Within r2SCAN, GeSiTi (F222, #22) is found to have a DOS near E<sub>F</sub> (about ±0.2 eV) of 0.341 states/eV per atom. Within PBE, the (100) surface of Ba<sub>4</sub>BiSb (I4mm, #107) (5.3 Å slab) (remark: doubtful) is found to have a DOS near E<sub>F</sub> (about ±0.2 eV) of 1.128 states/eV per atom. Within PBE, the (001) surface of Al<sub>2</sub>CuTi<sub>3</sub> (P2/m, #10) (6.8 Å slab) is found to have a DOS near E<sub>F</sub> (about ±0.2 eV) of 1.345 states/eV per atom, a degree of spin polarisation around E<sub>F</sub> of 2.61 % and a highest spin moment of any atom of 0.138 μ_B. The (100) surface of AgTi (P4/nmm, #129) (4.3 Å slab) was studied in optB86b-vdW, where its DOS near E<sub>F</sub> (about ±0.2 eV) equals 1.337 states/eV per atom.